Calculated properties

corundum (Al2O3), Ge at the Al position, charge 0, spin 1/2, about C3 symmetry, nucleus: Al with 6 O at 1.85 to 1.97 Å, 3.59 Å from the atom with the most spin, mean of 3 alike
functional: HSE06
remark: this charge is never the stable one; the isotropic part lacks core polarization
smallest-magnitude principal value of the ²⁷Al hyperfine tensor: 4.77 MHz
aluminum-27 A-tensor principal value ranked second by magnitude: 5.18 MHz
largest-magnitude principal component of A(²⁷Al): 6.67 MHz